Simulation summary

rev-vdW-DF2 run on TiF₄_ads + Si_ads → TiF₃_ads + SiF_ads on (Si,Ti)-terminated Ti₅Si₃(0001) (remark: the program warned about an electronic state; a lower path, on which other bonds change too, may exist) finished: length of the breaking Ti-F bond in the transition state = 2.02 Å, length of the forming F-Si bond in the transition state = 2.00 Å, absolute value of the transition-state imaginary frequency, frozen slab = 132 cm-1, transition-state net Bader charge of the adsorbate = -1.00 e, zero-point energy correction to the forward activation energy = -0.04 eV